Zn$_{4}$S$_{3}$Se (P3m1, no. 156), neutral S vacancy defect (site 1 of 3), 32-atom cell, from the pure elements
functional: PBEsol+D3
remark: doubtful: it includes the strain energy of another functional's geometry
defect formation energy: 4.40 eV

TiNiSi2 (P4/mmm), neutral Si-on-Ni antisite, 32-atom cell, from the pure elements
functional: PET-OMat-S (machine-learned potential)
defect formation energy: 1.12 eV

CdInAlO$_{4}$ (R3m, no. 160), neutral O vacancy defect (site 2 of 4), 28-atom cell, from the pure elements
functional: PBE+D3(BJ)
remark: doubtful: it includes the strain energy of another functional's geometry
defect formation energy: 4.08 eV

YSc$_{2}$In$_{2}$N$_{5}$ (C2/m, no. 12), neutral Sc-on-In antisite, 30-atom cell, from the pure elements
functional: PBEsol
defect formation energy: -4.34 eV